{"compound": "half-Heusler HfCoBi", "space_group": "F-43m", "system": "(110) slab", "method": "RPBE", "DFT (RPBE) adsorption energy for N* [eV]": -0.97}
{"compound": "hexagonal WOs3", "space_group": "P63/mmc", "system": "(0001) slab", "method": "RPBE", "DFT (RPBE) adsorption energy for N* [eV]": -1.01}
{"compound": "cubic Ni2TiAl", "space_group": "Fm-3m", "system": "(110) slab", "method": "RPBE", "DFT (RPBE) adsorption energy for N* [eV]": -1.56}
{"compound": "trigonal Mo2Ga", "space_group": "P-3m1", "system": "(01-11) slab", "method": "RPBE", "DFT (RPBE) adsorption energy for N* [eV]": -0.79}
{"compound": "Ca19Ag8N7", "space_group": "Fm-3m", "system": "(100) surface", "method": "RPBE", "DFT (RPBE) adsorption energy for N* [eV]": 0.07}
{"compound": "Sc3SiTe2", "space_group": "P-3m1", "system": "(01-12) surface", "method": "RPBE", "DFT (RPBE) adsorption energy for N* [eV]": -0.72}
{"compound": "hexagonal TmRuP", "space_group": "P-62m", "system": "(11-21) slab", "method": "RPBE", "DFT (RPBE) adsorption energy for N* [eV]": -0.47}
{"compound": "tetragonal Sr2Nb5O9", "space_group": "P4/mmm", "system": "(001) slab", "method": "RPBE", "DFT (RPBE) adsorption energy for N* [eV]": -1.03}
{"compound": "Er5GeS4", "space_group": "I4/m", "method": "RPBE", "DFT (RPBE) adsorption energy for N* [eV]": 0.09}
{"compound": "Ta2GaC MAX phase", "method": "RPBE", "remark": "−1.02 eV on another face", "DFT (RPBE) adsorption energy for N* [eV]": -2.14}
{"compound": "Sc8As4Se3", "space_group": "C2/m", "method": "RPBE", "DFT (RPBE) adsorption energy for N* [eV]": -2.24}
{"compound": "WAl6Ge", "space_group": "Pm-3", "system": "(100) surface", "method": "RPBE", "DFT (RPBE) adsorption energy for N* [eV]": -0.84}
{"compound": "triclinic Ni7RhSi8", "space_group": "P-1", "system": "(-111) slab", "method": "RPBE", "DFT (RPBE) adsorption energy for N* [eV]": -0.07}
{"compound": "Mn2SbTe", "space_group": "P-6m2", "system": "(11-22) surface", "method": "RPBE", "DFT (RPBE) adsorption energy for N* [eV]": 0.57}
{"compound": "Th4SbTe3", "space_group": "P4/mmm", "system": "(104) surface", "method": "RPBE", "DFT (RPBE) adsorption energy for N* [eV]": -2.11}
{"compound": "orthorhombic Ti3SnO", "space_group": "Cmcm", "system": "(130) slab", "method": "RPBE", "DFT (RPBE) adsorption energy for N* [eV]": -2.11}
{"compound": "cubic Ni3CuO", "space_group": "Pm-3m", "system": "(100) slab", "method": "RPBE", "DFT (RPBE) adsorption energy for N* [eV]": -0.17}
{"compound": "cubic Mn3Co4Ga", "space_group": "Im-3m", "system": "(110) slab", "method": "RPBE", "DFT (RPBE) adsorption energy for N* [eV]": -1.11}
{"compound": "orthorhombic YRhZn2", "space_group": "Cmcm", "system": "(010) slab", "method": "RPBE", "DFT (RPBE) adsorption energy for N* [eV]": -0.61}
{"compound": "Sc2SiS", "space_group": "R-3m", "system": "(10-14) surface", "method": "RPBE", "DFT (RPBE) adsorption energy for N* [eV]": -0.82}
{"compound": "B33 TiNi", "space_group": "Cmcm", "system": "(010) surface", "method": "RPBE", "DFT (RPBE) adsorption energy for N* [eV]": -1.30}
{"compound": "orthorhombic MnFe2Ge3", "space_group": "Cmmm", "system": "(001) slab", "method": "RPBE", "DFT (RPBE) adsorption energy for N* [eV]": -0.22}
{"compound": "hexagonal TmAgSi", "space_group": "P-62m", "system": "(11-21) slab", "method": "RPBE", "DFT (RPBE) adsorption energy for N* [eV]": -1.02}
{"compound": "rhombohedral Ca2Rh3Si", "space_group": "R-3m", "system": "(10-11) slab", "method": "RPBE", "DFT (RPBE) adsorption energy for N* [eV]": -0.01}